GdLaO3 (space group P3m1) was studied in MACE-MPA-0 (machine-learned potential) (remark: without LO-TO splitting), where its highest optical phonon frequency at Γ equals 458 cm^-1.